Calculated properties

| compound | space group | functional | total magnetic moment per atom [μ_B/atom] |
|---|---|---|---|
| monoclinic Ti<sub>2</sub>Nb<sub>2</sub>C<sub>3</sub> | #12 | DFT-r2SCAN | 0.00 |